When CoCmO3 [R-3c] is calculated with r2SCAN+U shifted to the HSE06 gap, the n∞ is 2.48, the ε∞ is 6.13, the real refractive index (589 nm) is 2.62, the birefringence Δn at long wavelengths is 0.073, the birefringence at 589 nm is 0.088 and the direct absorption onset at α = 1 μm⁻¹ is 2.91 eV.